With DFT-r2SCAN, we obtain for the neutral point defect Se_S (site 1 of 6) in Cd4Zn3S6Se [R3m] (42-atom simulation cell) an average nearest-neighbor outward relaxation at the defect site of 0.086 Å and a maximum host-atom displacement Δr_max of 0.112 Å.